First-principles data

CuMg2 in P-3m1; RPA@r2SCAN; formation energy: 0.11 eV per atom [experimental value: CuMg2 (Fddd): formation enthalpy = -0.0995 eV/atom (298 K)]
ZnPtHfMg in P42/mmc, +2.4% biaxial strain in the (001) plane; HSEsol+SOC; theoretical band gap: 0.00 eV